DFT results

According to SCAN+rVV10, TaTi3Bi2P2 (P3m1) has a density of states within about 0.2 eV of the Fermi energy of 0.400 states/eV per atom.
At the DFT (LDA) level, Mg2Sc2Hf (I4/mmm) shows a density of states within about 0.2 eV of the Fermi energy of 0.897 states/eV per atom.
According to SG4, Nb8Ru (I4/mmm, tetragonal) (+1% strain along the [100] axis, no transverse cell relaxation) has a density of states within about 0.2 eV of the Fermi energy of 1.026 states/eV per atom.
At the DFT-PBEsol level, Co2Pt2NiAl5 (Amm2, orthorhombic) shows a density of states within about 0.2 eV of the Fermi energy of 0.504 states/eV per atom, an electron spin polarization in an energy window around EF of 3.27 % and a highest spin magnetic moment among all atomic sites of 0.363 Bohr magnetons.
According to r2SCAN+D3(BJ), ZrMoS2Te2 (P3m1, trigonal) has a density of states within about 0.2 eV of the Fermi energy of 0.282 states/eV per atom.
According to DFT-r2SCAN, TaPt2Pd (Pmmn, orthorhombic) (+1.6% biaxial strain parallel to (001)) has a density of states within about 0.2 eV of the Fermi energy of 0.428 states/eV per atom, a strain energy Es of 10.69 meV atom⁻¹ and an avg. in-plane stress (+ = tension) of 6.608 GPa.
At the PBEsol+SOC level, Al5NAs2Sb2 (Cm) shows a density of states within about 0.2 eV of the Fermi energy of 0.075 states/eV per atom.
At the LAK level, CeCo3B2 (P6/mmm) (+2% biaxial strain in the (0001) plane) shows a density of states within about 0.2 eV of the Fermi energy of 0.528 states/eV per atom.
According to DFT-HSE06, NbMo8 (I4/mmm, tetragonal) (+1% biaxial strain parallel to (001), zero out-of-plane strain) has a density of states within about 0.2 eV of the Fermi energy of 0.407 states/eV per atom.
At the r2SCAN+SOC level, rock-salt YTe (Fm-3m, cubic) shows a density of states within about 0.2 eV of the Fermi energy of 0.571 states/eV per atom and an average vF of 7.953 10⁵ m/s.
According to vdW-DF3-opt1, Ti2CuAl2 (I4mm, tetragonal) (+2% biaxial strain parallel to (001)) has a density of states within about 0.2 eV of the Fermi energy of 0.666 states/eV per atom.
At the DFT-r2SCAN level, yuanjiangite (AuSn) (+1.5% strain along the [0001] axis, no transverse cell relaxation) shows a density of states within about 0.2 eV of the Fermi energy of 0.322 states/eV per atom and an average vF of 11.99 10⁵ m/s.